gaseous V(NHMe)4⁺, singlet, cation of: tetrakis(methylamido)vanadium
functional: ωB97X-D3(BJ)
smallest vanadium–nitrogen internuclear separation (central atom to ligand): 1.772 angstrom
center-to-ligand d_max(V–N): 1.797 angstrom
smallest angle between two V–N bonds at the same V atom: 106 °
largest N–V–N bond angle: 115 °